- Cl-terminated Si0.5Ge0.5(100)-(2×1) with one Cl per dimer atom, etch step (*Si)SiCl3 + *Ge-Cl → *Si-*Ge + SiCl4(g), where the two that stay were already bonded before the step (SiCl4 leaving, with a neighbour's Cl; once the site has reacted with 2 HCl), at the Si initially coordinated to three Cl (2.04, 2.04, 2.04 Å) and one Si (2.38 Å), cleavage of its 2.38 Å bond, 1.22 nm² surface cell: r²SCAN+rVV10 (remark: this method missed its lab check on barriers; includes the strain of a crowded layer; may include the relief of strain in an etched pit; one random arrangement of the alloy) reverse barrier from the adsorbed products 0.82 eV
- (0001) face of beta-Si3N4 carrying 6.0 OH and 6.0 NH groups per square nanometer, etch step (*N)2(*NH)Si(OH) + HF(g) + NH3(g) → (*N)2(*NH)SiF + H2O(g) + NH3(g) (HF replacing OH, with NH3 as the proton's relay), lateral cell size: 1.50 nm²: r²SCAN+rVV10 (remark: this method missed its lab check on barriers; a higher saddle may lie on the way; a lower path may exist; the saddle covers only a later part of the step; the saddle covers only part of the step; the surface is metastable, as it has a lower form) reverse barrier from the adsorbed products 1.36 eV
- hydroxylated α-cristobalite SiO2(101) (4.9 OH/nm², single silanols), etch step (*O)TiF3 + H2O(g) → *OH + TiF3(OH)(g) (H2O breaking the last Ti-O back bond; once the site has reacted with 2 HF; Ti in place of the reacting Si atom; the site also has a dative bond to *OH), lateral cell size: 1.63 nm²: HSE06-D3(BJ)//r²SCAN+rVV10 with a ωB97M-V cluster correction (remark: r2SCAN+rVV10 missed its lab check on barriers; a higher saddle may lie on the way; the saddle covers only a later part of the step; the saddle covers only part of the step) energy barrier for the reverse reaction, starting from an intermediate 0.94 eV
- hydroxylated wurtzite ZnO(0001) surface with a bridging OH density of 5.6 nm⁻², reaction O-H* + SnBr4 → O-SnBr3* + HBr (first ligand exchange), 1.08 nm² simulation cell: HSE06-D3(BJ)//r²SCAN+rVV10 (remark: r2SCAN+rVV10 missed its lab check on barriers; a higher saddle may lie on the way; the polar slab has an unscreened field; the saddle covers only a later part of the step; the saddle covers only part of the step; the saddle may be that of another motion) reverse barrier from the adsorbed products 0.03 eV
- Si(111) with a single hydrogen atom chemisorbed on each first-layer silicon atom, etch step (*Si)2SiI2 → the surface without it + SiI2(g) (SiI2 leaving; once the site has reacted with 1 HI), lateral cell size: 1.15 nm²: HSE06-D3(BJ)//r²SCAN+rVV10 (remark: r2SCAN+rVV10 missed its lab check on barriers; the product is barely a minimum; the saddle may be that of another motion) reverse barrier from the adsorbed products 0.03 eV
- (111) face of germanium capped with chlorine atoms, reaction PH3(g) + Cl* → PH2* + HCl(g) (exchange with a surface group; the two bonds swap partners) at a surface Ge atom, 1.25 nm² simulation cell: HSE06-D3(BJ)//r²SCAN+rVV10 (remark: not checked against measurements; a higher saddle may lie on the way; the saddle covers only a later part of the step; the saddle covers only part of the step) reverse barrier from the adsorbed products 1.35 eV
- an O vacancy near the interface of SiO2 on Si0.75Ge0.25(001) strained to Si, 2.0 Å into the amorphous SiO2 from interface 1, total charge 0, reaction: Si-Si + NH3 → Si-NH2 + H-Si: RPBE (remark: one path at one site in one model; an end point may not be fully relaxed; may include a change elsewhere in the stack; more than one step, with one saddle converged; the path dips below its end; not checked against measurements) energy of the transition state relative to the final state 0.99 eV
- a Si dangling bond (backed by three Si) near the interface of SiO2 on Si(001), 0.7 Å into the Si from interface 2, total charge +1, reaction: Si-H → bare Si + H in a nearby bond: DFT-HSE06 (remark: one path at one site in one model; the products have a lower arrangement; this method missed its lab check) energy of the transition state relative to the final state 0.36 eV
- O dangling bond with one Si back-bond near the SiO2/Si0.5Ge0.5(001) interface, with the Si0.5Ge0.5 strained to Si, 5.3 Å into the amorphous SiO2 from interface 1, total charge 0, reaction: O-H + H′2 → O-H′ + HH′: RPBE (remark: one path at one site in one model; the products have a lower arrangement; the same calculation in HSE06 missed its lab check) energy of the transition state relative to the final state 2.79 eV